Task: estimate the vdW-DF-cx result for K₂CdSnS₄ (I4̄2m, tetragonal).
Answer: calculated smallest direct gap 2.271 eV

Task: estimate the r²SCAN+D3(BJ) result for a two-dimensional structure of ordered In₂SSe₁.₅Te₀.₅ (Pm, monoclinic) (1L).
Answer: calculated smallest direct gap 0.945 eV

Task: estimate the HSE12s result for ordered MgSe₀.₈Te₀.₂ (I4̄m2, tetragonal).
Answer: calculated smallest direct gap 2.953 eV

Q: What does HSE give for the (11-20) surface of SrAg2SeTe (P3m1) (9.0 Å film)?
A: The calculated smallest direct gap is 1.799 eV.

Q: What does HSE give for InGa₃Al₂N₆ (P31m, trigonal)?
A: The calculated smallest direct gap is 3.382 eV and the hole mass (harmonic mean over directions) is 0.548 m_e.

Task: estimate the WC result for a (001)-oriented TlCdBr₃ surface (Pnma, orthorhombic) (15.2 Å slab).
Answer: calculated smallest direct gap 2.957 eV

Q: What does r²SCAN give for a (100)-oriented ordered In₀.₈Ga₀.₂As surface (I4̄, tetragonal) (19.0 Å slab)?
A: The calculated smallest direct gap is 0.966 eV.
In the lab, In0.8Ga0.2As (alloy, F-43m) shows a band gap of 0.51 eV (film, 300 K, direct; epitaxial single crystal on (100) GaAs, n = 1e17-1e18 cm-3, electroreflectance).

Task: estimate the HSE result for the (100) surface of PbSe2 (I4/mcm) (6.4 Å film).
Answer: calculated smallest direct gap 0.653 eV